Computed values

At the r2SCAN+rVV10 level, a free-standing (101) slab of tetragonal (P42/nmc) HfO2 with 6 cation layers (indices defined for lattice constants 3.6, 3.6, 5.2 Å, nothing adsorbed) (remark: not checked against measurements) shows an avg. cation Bader charge, cation layer no. 1 from surface, avg. of both faces of 2.67 e, an avg. cation Bader charge, cation layer no. 2 from surface, avg. of both faces of 2.68 e and an avg. cation Bader charge, cation layer no. 3 from surface, avg. of both faces of 2.68 e. At the r2SCAN+rVV10 level, a free-standing (112) film of 8 cation layers cut from tetragonal (P42/nmc) ZrO2 (indexed on a 3.6 × 3.6 × 5.2 Å cell, with 3 × (O replaced by 2 F) on each face per 37 Å² cell) (remark: not checked against measurements; it may have no barrier to the lower form; only metastable) shows an avg. cation Bader charge, cation layer no. 1 from surface, avg. of both faces of 2.76 e, an avg. cation Bader charge, cation layer no. 2 from surface, avg. of both faces of 2.71 e, an avg. cation Bader charge, cation layer no. 3 from surface, avg. of both faces of 2.70 e and an avg. cation Bader charge, cation layer no. 4 from surface, avg. of both faces of 2.68 e. According to r2SCAN+rVV10, a freestanding (111)-oriented Hf0.5Zr0.5O2 thin film 5 cation layers thick, cut from the ferroelectric orthorhombic Pca2_1 phase (c as the polar axis, Hf layers alternating with Zr layers, each surface carrying 5 adsorbed H2O per 45 Å²) (remark: not checked against measurements) has an average cation Bader charge in cation layer 1 (counted from the positive polar surface) of 2.67 e, an average cation Bader charge in cation layer 2 (counted from the positive polar surface) of 2.67 e, an average cation Bader charge in cation layer 3 (counted from the positive polar surface) of 2.67 e, an average cation Bader charge in cation layer 4 (counted from the positive polar surface) of 2.67 e and an average cation Bader charge in cation layer 5 (counted from the positive polar surface) of 2.68 e.